First-principles data

* Cmc21 WP2(010) on P63/mmc Mg(10-10): r2SCAN+rVV10 ideal work of separation (W$_{sep}$) 1.73 J/m2, shortest interatomic distance across the interface 2.50 Å, Φ(WP$_{2}$) − Φ(Mg) 1.23 eV
* wolframite-type ZnWO$_{4}$(110) deposited on monoclinic As$_{2}$Se$_{3}$(010): r2SCAN+rVV10 ideal work of separation (W$_{sep}$) 0.19 J/m2, shortest interatomic distance across the interface 2.93 Å, interface dipole barrier 0.14 eV